First-principles data

According to r²SCAN, W<sub>3</sub>Mo<sub>3</sub>Al<sub>2</sub>(10-10) (space group R32, #155) (film thickness 4.0 Å) has a surface energy σ of 2.9 J/m².